formula, case, functional, result
"(Al, V):ZrO₂, antipolar orthorhombic Pbca, Al/(all cations) = 3.12%, V/(all cations) = 3.12%", "stress-free, one quasi-random Zr30AlVO64 cell", r²SCAN+rVV10, mean qB(Al) 2.60 e; mean qB(Zr) 2.69 e; mean qB(V) 2.33 e; mean qB(O) -1.34 e
Al-doped polar orthorhombic Hf₀.₇₅Zr₀.₂₅O₂ (Pca2₁) with Al on 6.25% of cation sites and charge-compensating vacancies on 1.56% of O sites, "stress-free, one quasi-random Hf23Zr7Al2O63 cell", r²SCAN+rVV10, mean qB(Al) 2.59 e; mean qB(Hf) 2.73 e; mean qB(Zr) 2.68 e; mean qB(O) -1.38 e
"rock salt-type AlN:Mg,V (8.33% Mg, 4.17% V, relative to all cations)", "stress-free, one quasi-random Al42Mg4V2N48 cell", r²SCAN+rVV10, mean qB(Al) 2.54 e; mean qB(V) 2.06 e; mean qB(Mg) 1.71 e; mean qB(N) -2.45 e
rock salt AlN with Be on 8.33% of the cation sites and Sn on 8.33% of the cation sites, "stress-free, one quasi-random Al40Be4Sn4N48 cell", r²SCAN+rVV10, mean qB(Al) 2.54 e; mean qB(Sn) 2.29 e; mean qB(Be) 1.74 e; mean qB(N) -2.45 e